Calculated properties

Al<sub>2</sub>AsP (space group P2<sub>1</sub>/m, #11) by hybrid DFT (HSE06) (remark: doubtful: it includes the strain energy of another functional's geometry) => AlP–AlAs mixing energy (R-3m endmembers as reference) 10.81 meV per atom